First-principles data

Q: What does PBE+D3(BJ) give for Ge₃S₂Se₄ (space group No. 156) (remark: doubtful)?
A: The D(E) averaged from about 0.2 eV below to about 0.2 eV above E_F is 0.190 states/eV per atom.

Task: estimate the DFT (PBE) result for ilmenite-type NaNbO₃ (space group No. 148) (+2% uniaxial strain along [11-20]).
Answer: strain energy 2.296 meV per atom and uniaxial stress (tension positive) 2.776 GPa

Task: estimate the DFT (PBEsol) result for YSc₆InN₈ (space group No. 12).
Answer: electron band mass 0.25 m₀

Q: What does hybrid DFT (HSE06) give for KBaTiNbO6 (space group F-43m)?
A: The calculated smallest direct gap is 2.931 eV.